Computed values

[OFR2] beta-gallium(III) selenide, cadmium-on-gallium substitution (Cd(Ga)) (site 2 of 2), 1 in 20 (remark: doubtful: it includes the strain energy of another functional's geometry): substitution energy E_sub = 0.83 eV
[hybrid DFT (HSE06)] Ba5Bi2O2 in P4/mmm, neutral Ba vacancy (13-fold site), 36-atom cell: computed max. energy gap near E_F = 1.017 eV, computed HOMO-LUMO energy gap ΔE_HL = 0.000 eV
[DFT (LDA)] Ru-Co-Al compound Ru2CoAl2 in I4/mmm, #139, (001) facet, 14.0 Å film: electron work function = 3.40 eV
[HISS] Co-Pt-Pd compound Co3PtPd2, (100)-oriented slab, about 11 Å thick (on the ordered crystal's own axes): density of states N(E) averaged over approximately E_F ± 0.2 eV = 0.316 states/eV per atom, spin polarization around the Fermi energy = -25.23 %, largest atomic spin magnetic moment = 2.496 μ_B
[DFT-PBEsol] K2MnCl4Br2 in I4/mmm, #139: largest atomic spin magnetic moment = 2.820 μ_B
[BEEF-vdW] Ru-Co-Cu compound RuCo3Cu in R3m, #160, (11-20) facet, 7.6 Å film: computed bandgap = 0.00 eV
[GAM] W3MoS6Te2 in P-6m2, neutral S vacancy (site 3 of 3), 36-atom cell, from the pure elements (remark: doubtful: it includes the strain energy of another functional's geometry): formation enthalpy = 2.29 eV
[hybrid DFT (HSE06)] CaRhN in P4/mmm, (110) surface, 7.5 Å film: density of states N(E) averaged over approximately E_F ± 0.2 eV = 0.319 states/eV per atom
[DFT (LDA)] chalcopyrite ZnGeSb2 in I-42d, #122: volume per atom = 27.6 Å3/atom
[DFT-PBEsol] Nb6WIr in Amm2, Sn substituting for Nb (site 2 of 4), 4.17% Sn: density of states N(E) averaged over approximately E_F ± 0.4 eV = 0.675 states/eV per atom
[SG4] InAl2N3 (indium aluminum nitride) in Cc, #9, (010) facet, 14.6 Å film: computed lowest direct band-gap energy E_dir = 1.540 eV
[hybrid DFT (HSE06)] La4SbSe2S in Imma, #74 (remark: doubtful: it includes the strain energy of another functional's geometry): ΔE_f = -2.05 eV/atom